According to DD-r2SCAN, a Te atom occupying an O lattice site (Te_O) in monoclinic hafnium dioxide (on the O site with 3 Hf neighbours at a mean 2.08 Å, net spin 1 μB at charge +3 and 0 μB at charge +2, in a metastable form at charge +3) (remark: it has rearranged away from the named sites; one charge is never the lowest (negative U)) has a mass-weighted lattice relaxation ΔQ between the +3 and +2 charge states of 2.43 amu^½ Å and a maximum ionic displacement between the +3 and +2 charge states of 0.25 angstrom.

At the r2SCAN level, C on Si's site in α-quartz SiO2 (P3221) (net spin 1 μB at charge -1 and 0 μB at charge -2) (remark: it has rearranged away from the named sites; one charge is never the lowest (negative U); the same atoms are lower as another defect) shows a mass-weighted lattice relaxation ΔQ between the -1 and -2 charge states of 4.08 amu^½ Å and a maximum ionic displacement between the -1 and -2 charge states of 0.45 angstrom.

At the HSE06 level, S on O's site in InGaZnO4 (P2/m) (with its cations ordered, on the O site with 2 Ga + 2 Zn neighbours at a mean 1.99 Å, net spin 1 μB at charge +3 and 0 μB at charge +2, in a metastable form at charge +3) (remark: one charge is never the lowest (negative U); an unsure charge correction) shows a mass-weighted lattice relaxation ΔQ between the +3 and +2 charge states of 4.86 amu^½ Å and a maximum ionic displacement between the +3 and +2 charge states of 0.38 angstrom.

According to HISS, the complex formed by an interstitial H atom and a B atom occupying a Si lattice site (H_i–B_Si) in beta-trisilicon tetranitride (net spin 0 μB at charge 0 and 1 μB at charge -1, in a metastable form at charge 0) (remark: one charge is never the lowest (negative U)) has a mass-weighted lattice relaxation ΔQ between the 0 and -1 charge states of 1.92 amu^½ Å and a maximum ionic displacement between the 0 and -1 charge states of 1.18 angstrom.

According to HSE06, an interstitial Rh atom (Rh_i) in GaN (gallium(III) nitride) (net spin 1 μB at charge 0 and 0 μB at charge -1, in a metastable form at charge 0) has a mass-weighted lattice relaxation ΔQ between the 0 and -1 charge states of 1.35 amu^½ Å and a maximum ionic displacement between the 0 and -1 charge states of 0.14 angstrom.

At the DD-r2SCAN level, Se on Si's site in diamond cubic Si (Fd-3m) (net spin 0 μB at charge +2 and 1 μB at charge +1) shows a mass-weighted lattice relaxation ΔQ between the +2 and +1 charge states of 0.42 amu^½ Å and a maximum ionic displacement between the +2 and +1 charge states of 0.02 angstrom.

At the HSE06 level, a B atom occupying a Si lattice site (B_Si) in 4H-carborundum (P6_3mc) (on the hexagonal site of Si, net spin 1 μB at charge 0 and 0 μB at charge -1) shows a mass-weighted lattice relaxation ΔQ between the 0 and -1 charge states of 1.82 amu^½ Å and a maximum ionic displacement between the 0 and -1 charge states of 0.36 angstrom.